Relaxed structures from a DFT study of atomic N adsorbed on Mo(110) precovered with 2.7 CH2CHCH2 per nm²

They can include metastable forms and reference structures, such as a clean host or a free molecule. Learned potentials proposed many of the starting structures, and made any amorphous part.

A slab (C9H15Mo64N), relaxed in rev-vdW-DF2 with the first 32 atoms held:
89
Lattice="10.9074 0 0 -3.6358 10.2836 0 0 0 22.5" pbc="T T F"
Mo 0 0 6
Mo 2.727 0 6
Mo 5.454 0 6
Mo 8.181 0 6
Mo -0.909 2.571 6
Mo 1.818 2.571 6
Mo 4.545 2.571 6
Mo 7.272 2.571 6
Mo -1.818 5.142 6
Mo 0.909 5.142 6
Mo 3.636 5.142 6
Mo 6.363 5.142 6
Mo -2.727 7.713 6
Mo 0 7.713 6
Mo 2.727 7.713 6
Mo 5.454 7.713 6
Mo 0.909 1.285 8.226
Mo 3.636 1.285 8.226
Mo 6.363 1.285 8.226
Mo 9.089 1.285 8.226
Mo 0 3.856 8.226
Mo 2.727 3.856 8.226
Mo 5.454 3.856 8.226
Mo 8.181 3.856 8.226
Mo -0.909 6.427 8.226
Mo 1.818 6.427 8.226
Mo 4.545 6.427 8.226
Mo 7.272 6.427 8.226
Mo -1.818 8.998 8.226
Mo 0.909 8.998 8.226
Mo 3.636 8.998 8.226
Mo 6.363 8.998 8.226
Mo 1.829 2.582 10.409
Mo 7.271 2.551 10.446
Mo 5.417 7.707 10.429
Mo 0.002 0.004 10.457
Mo 2.716 0.015 10.476
Mo 8.2 0.015 10.463
Mo -0.904 2.575 10.481
Mo 4.535 2.581 10.492
Mo 0.92 5.137 10.496
Mo 6.362 5.132 10.472
Mo 9.073 5.137 10.455
Mo 3.647 5.155 10.472
Mo -0.01 7.733 10.465
Mo 2.705 7.695 10.463
Mo 8.178 7.712 10.488
Mo 1.824 10.274 10.492
Mo 0.909 1.31 12.645
Mo 6.349 1.291 12.634
Mo 0.04 3.844 12.595
Mo 5.545 3.832 12.612
Mo 8.234 3.852 12.647
Mo 4.569 6.379 12.643
Mo 1.813 6.496 12.633
Mo 7.222 6.508 12.622
Mo 0.824 9.045 12.629
Mo 6.336 8.976 12.647
Mo 3.665 1.314 12.653
Mo 9.079 1.282 12.652
Mo 2.691 3.857 12.748
Mo -0.916 6.414 12.707
Mo -1.825 8.992 12.683
Mo 3.656 8.966 12.699
N 7.263 10.269 13.758
C 4.295 4.592 14.393
C -1.236 4.755 14.376
C 2.143 8.375 14.426
C 7.227 0.166 14.527
C -2.206 7.044 14.498
C 2.944 2.484 14.625
H 5.246 3.988 14.649
H 8.658 4.274 14.649
H 6.313 0.819 14.724
H 7.663 6.609 14.691
H 1.207 9.002 14.67
H 3.898 1.889 14.769
H -0.432 4.099 14.802
H 4.423 5.61 14.841
C -1.111 6.142 14.845
C 3.083 3.913 14.888
H 2.016 7.368 14.886
C 3.388 9.035 14.856
H 8.111 0.601 15.024
H -2.159 8.041 14.977
H 2.097 2.013 15.139
H 2.434 4.408 15.613
H -0.354 6.42 15.584
H 4.056 8.539 15.562

A slab (C9H15Mo64N), relaxed in rev-vdW-DF2 with the first 32 atoms held:
89
Lattice="10.9074 0 0 -3.6358 10.2836 0 0 0 22.5" pbc="T T F"
Mo 0 0 6
Mo 2.727 0 6
Mo 5.454 0 6
Mo 8.181 0 6
Mo -0.909 2.571 6
Mo 1.818 2.571 6
Mo 4.545 2.571 6
Mo 7.272 2.571 6
Mo -1.818 5.142 6
Mo 0.909 5.142 6
Mo 3.636 5.142 6
Mo 6.363 5.142 6
Mo -2.727 7.713 6
Mo 0 7.713 6
Mo 2.727 7.713 6
Mo 5.454 7.713 6
Mo 0.909 1.285 8.226
Mo 3.636 1.285 8.226
Mo 6.363 1.285 8.226
Mo 9.089 1.285 8.226
Mo 0 3.856 8.226
Mo 2.727 3.856 8.226
Mo 5.454 3.856 8.226
Mo 8.181 3.856 8.226
Mo -0.909 6.427 8.226
Mo 1.818 6.427 8.226
Mo 4.545 6.427 8.226
Mo 7.272 6.427 8.226
Mo -1.818 8.998 8.226
Mo 0.909 8.998 8.226
Mo 3.636 8.998 8.226
Mo 6.363 8.998 8.226
Mo 1.817 2.553 10.445
Mo 4.55 2.567 10.444
Mo 0.003 7.735 10.444
Mo 2.738 0.006 10.471
Mo 5.455 0.002 10.485
Mo 7.277 2.546 10.453
Mo 9.991 2.583 10.465
Mo -1.82 5.148 10.478
Mo 0.912 5.14 10.473
Mo 3.642 5.124 10.451
Mo 6.365 5.147 10.478
Mo -2.707 7.708 10.467
Mo 2.729 7.703 10.457
Mo 5.462 7.721 10.462
Mo -3.631 10.273 10.486
Mo 4.534 10.276 10.474
Mo 0.892 1.345 12.601
Mo 3.651 1.292 12.64
Mo 6.329 1.378 12.649
Mo 0.082 3.782 12.619
Mo 2.734 3.891 12.632
Mo 5.51 3.86 12.604
Mo 1.78 6.441 12.59
Mo 0.955 8.92 12.644
Mo 6.384 8.945 12.61
Mo 3.643 9.014 12.646
Mo 9.084 1.251 12.743
Mo 8.26 3.864 12.688
Mo -0.929 6.392 12.668
Mo 4.511 6.414 12.709
Mo 7.212 6.452 12.666
Mo -1.787 9.037 12.73
N 8.702 5.406 13.798
C 2.17 0.501 14.374
C 3.04 5.533 14.37
C 5.101 9.805 14.399
C 5.516 5.382 14.512
H 3.188 0.983 14.637
C 7.767 1.799 14.58
H 2.921 4.416 14.638
C -0.494 8.516 14.586
H 4.078 9.334 14.65
H 6.73 1.349 14.729
H 5.447 4.253 14.678
H 0.542 8.966 14.736
H 1.375 1.178 14.788
H 2.151 6.071 14.793
C 4.302 6.107 14.85
H 5.89 9.133 14.825
C 8.853 0.895 14.895
C -1.583 9.417 14.883
H 6.442 5.751 14.984
H 7.805 2.782 15.071
H -0.535 7.53 15.068
H 9.636 1.167 15.606
H 4.303 6.925 15.576
H -2.377 9.146 15.583

A slab (C9H15Mo64N), relaxed in rev-vdW-DF2 with the first 32 atoms held:
89
Lattice="10.9074 0 0 -3.6358 10.2836 0 0 0 22.5" pbc="T T F"
Mo 0 0 6
Mo 2.727 0 6
Mo 5.454 0 6
Mo 8.181 0 6
Mo -0.909 2.571 6
Mo 1.818 2.571 6
Mo 4.545 2.571 6
Mo 7.272 2.571 6
Mo -1.818 5.142 6
Mo 0.909 5.142 6
Mo 3.636 5.142 6
Mo 6.363 5.142 6
Mo -2.727 7.713 6
Mo 0 7.713 6
Mo 2.727 7.713 6
Mo 5.454 7.713 6
Mo 0.909 1.285 8.226
Mo 3.636 1.285 8.226
Mo 6.363 1.285 8.226
Mo 9.089 1.285 8.226
Mo 0 3.856 8.226
Mo 2.727 3.856 8.226
Mo 5.454 3.856 8.226
Mo 8.181 3.856 8.226
Mo -0.909 6.427 8.226
Mo 1.818 6.427 8.226
Mo 4.545 6.427 8.226
Mo 7.272 6.427 8.226
Mo -1.818 8.998 8.226
Mo 0.909 8.998 8.226
Mo 3.636 8.998 8.226
Mo 6.363 8.998 8.226
Mo 7.283 2.578 10.45
Mo 0.008 7.689 10.446
Mo 2.731 7.708 10.446
Mo 0.003 0.006 10.487
Mo 2.728 0.002 10.472
Mo 8.178 0.006 10.471
Mo -0.888 2.563 10.461
Mo 1.802 2.6 10.453
Mo 4.542 2.562 10.458
Mo -1.818 5.144 10.484
Mo 0.919 5.148 10.472
Mo 3.636 5.145 10.486
Mo 6.346 5.138 10.471
Mo 5.446 7.699 10.453
Mo 8.17 7.72 10.468
Mo 1.82 10.266 10.451
Mo 3.611 1.306 12.57
Mo 8.994 1.337 12.625
Mo 2.765 3.787 12.643
Mo 8.198 3.806 12.595
Mo 5.449 3.883 12.641
Mo 1.815 6.44 12.646
Mo -0.921 6.469 12.604
Mo -1.716 8.94 12.632
Mo 0.935 9.035 12.642
Mo 3.716 9.005 12.616
Mo 0.882 1.248 12.711
Mo 6.333 1.285 12.706
Mo 0.013 3.881 12.745
Mo 7.248 6.388 12.726
Mo 4.508 6.538 12.658
Mo 6.439 9.025 12.673
N -3.127 9.946 13.798
C 4.892 0.415 14.374
C 6.934 4.657 14.38
C 0.356 5.62 14.396
C 7.379 0.289 14.495
C 1.328 3.343 14.579
H 5.91 4.189 14.639
C 5.962 6.924 14.587
H 1.142 9.581 14.642
H 2.366 3.794 14.722
H 1.375 6.102 14.65
H 3.69 9.449 14.69
H 4.004 0.948 14.8
C 6.152 1.004 14.842
H 7.723 3.976 14.798
H -0.436 6.289 14.822
H 4.931 6.474 14.757
C 0.244 4.247 14.894
C 7.058 6.027 14.881
H 8.301 0.683 14.967
H 1.296 2.361 15.073
H 6.012 7.913 15.065
H 6.151 1.821 15.569
H -0.539 3.976 15.606
H 7.85 6.299 15.582

A slab (C9H15Mo64N), relaxed in rev-vdW-DF2 with the first 32 atoms held:
89
Lattice="10.9074 0 0 -3.6358 10.2836 0 0 0 22.5" pbc="T T F"
Mo 0 0 6
Mo 2.727 0 6
Mo 5.454 0 6
Mo 8.181 0 6
Mo -0.909 2.571 6
Mo 1.818 2.571 6
Mo 4.545 2.571 6
Mo 7.272 2.571 6
Mo -1.818 5.142 6
Mo 0.909 5.142 6
Mo 3.636 5.142 6
Mo 6.363 5.142 6
Mo -2.727 7.713 6
Mo 0 7.713 6
Mo 2.727 7.713 6
Mo 5.454 7.713 6
Mo 0.909 1.285 8.226
Mo 3.636 1.285 8.226
Mo 6.363 1.285 8.226
Mo 9.089 1.285 8.226
Mo 0 3.856 8.226
Mo 2.727 3.856 8.226
Mo 5.454 3.856 8.226
Mo 8.181 3.856 8.226
Mo -0.909 6.427 8.226
Mo 1.818 6.427 8.226
Mo 4.545 6.427 8.226
Mo 7.272 6.427 8.226
Mo -1.818 8.998 8.226
Mo 0.909 8.998 8.226
Mo 3.636 8.998 8.226
Mo 6.363 8.998 8.226
Mo 1.82 2.574 10.393
Mo 5.44 7.707 10.41
Mo 0.006 0.004 10.452
Mo 2.735 0.001 10.484
Mo 8.168 0.016 10.489
Mo 4.549 2.548 10.473
Mo -0.906 2.574 10.48
Mo 7.253 2.573 10.463
Mo 0.908 5.149 10.481
Mo 3.643 5.132 10.483
Mo 6.364 5.126 10.467
Mo 9.078 5.139 10.452
Mo -2.709 7.715 10.481
Mo 0.008 7.706 10.452
Mo 2.722 7.711 10.483
Mo 1.818 10.266 10.469
Mo 3.585 1.292 12.575
Mo 9.021 1.304 12.649
Mo 0.007 3.792 12.57
Mo 2.737 3.888 12.639
Mo 8.195 3.883 12.635
Mo 4.602 6.492 12.616
Mo 7.289 6.522 12.58
Mo 3.731 8.999 12.64
Mo 6.375 9.027 12.647
Mo 0.913 1.277 12.66
Mo 6.339 1.319 12.734
Mo 5.432 3.952 12.744
Mo -0.867 6.401 12.734
Mo 1.814 6.43 12.69
Mo -1.792 8.961 12.666
Mo 0.92 9.01 12.66
N -3.415 10.124 13.783
C 4.878 0.407 14.383
C -1.262 4.713 14.377
C 7.361 0.315 14.523
C -2.16 7.029 14.516
H 8.612 4.258 14.629
C 2.449 4.933 14.6
C 4.971 5.17 14.594
H 4.764 6.28 14.728
H 7.692 6.635 14.675
H 3.681 9.47 14.699
H 1.155 9.571 14.652
H 3.972 0.912 14.805
H -0.501 4.014 14.803
C 3.782 4.342 14.777
H 2.431 6.049 14.784
C 6.125 1.014 14.868
C -1.102 6.087 14.867
H 8.273 0.697 15.019
H -2.095 8.02 14.999
H 1.66 4.454 15.19
H 5.847 4.936 15.215
H 3.858 3.463 15.424
H 6.108 1.814 15.612
H -0.337 6.335 15.606

A slab (C9H15Mo64N), relaxed in rev-vdW-DF2 with the first 32 atoms held:
89
Lattice="10.9074 0 0 -3.6358 10.2836 0 0 0 22.5" pbc="T T F"
Mo 0 0 6
Mo 2.727 0 6
Mo 5.454 0 6
Mo 8.181 0 6
Mo -0.909 2.571 6
Mo 1.818 2.571 6
Mo 4.545 2.571 6
Mo 7.272 2.571 6
Mo -1.818 5.142 6
Mo 0.909 5.142 6
Mo 3.636 5.142 6
Mo 6.363 5.142 6
Mo -2.727 7.713 6
Mo 0 7.713 6
Mo 2.727 7.713 6
Mo 5.454 7.713 6
Mo 0.909 1.285 8.226
Mo 3.636 1.285 8.226
Mo 6.363 1.285 8.226
Mo 9.089 1.285 8.226
Mo 0 3.856 8.226
Mo 2.727 3.856 8.226
Mo 5.454 3.856 8.226
Mo 8.181 3.856 8.226
Mo -0.909 6.427 8.226
Mo 1.818 6.427 8.226
Mo 4.545 6.427 8.226
Mo 7.272 6.427 8.226
Mo -1.818 8.998 8.226
Mo 0.909 8.998 8.226
Mo 3.636 8.998 8.226
Mo 6.363 8.998 8.226
Mo 3.645 5.169 10.427
Mo 7.274 10.247 10.432
Mo 2.736 0.023 10.464
Mo 8.181 0.011 10.452
Mo -0.912 2.579 10.49
Mo 1.815 2.582 10.451
Mo 4.543 2.579 10.486
Mo 7.268 2.557 10.453
Mo -1.801 5.142 10.467
Mo 0.913 5.142 10.471
Mo 6.371 5.134 10.474
Mo -0.02 7.72 10.498
Mo 2.71 7.713 10.464
Mo 5.434 7.729 10.492
Mo 8.165 7.695 10.456
Mo 1.825 10.262 10.474
Mo 0.902 1.278 12.642
Mo 3.641 1.278 12.65
Mo 6.325 1.344 12.646
Mo 9.168 1.296 12.594
Mo 2.716 3.858 12.65
Mo 5.397 3.9 12.605
Mo -0.858 6.383 12.629
Mo 4.573 6.384 12.603
Mo 1.815 6.467 12.633
Mo 7.269 6.482 12.629
Mo 0.86 9.023 12.628
Mo -0.021 3.868 12.687
Mo 8.154 3.851 12.7
Mo -1.879 9.016 12.713
Mo 6.292 9.02 12.656
Mo 3.596 9.051 12.761
N 1.724 2.612 13.777
C 6.706 3.003 14.376
C 3.439 7.278 14.39
C -1.921 7.383 14.436
C 9.199 2.915 14.508
C -0.454 9.439 14.548
H 4.319 6.566 14.635
H 9.185 1.802 14.702
H 6.607 1.887 14.652
H -1.017 6.713 14.68
H 0.461 8.781 14.724
C 5.008 9.212 14.661
H 5.811 3.534 14.796
C 7.96 3.614 14.839
H 2.515 6.822 14.824
H 5.863 8.472 14.758
H 8.08 6.926 14.892
C 3.698 8.628 14.908
C -1.718 8.775 14.871
H -0.796 3.329 14.978
H 3.307 0.125 15.057
H 5.199 10.124 15.235
H 7.944 4.441 15.554
H 3.021 9.077 15.638
H -2.41 9.235 15.579
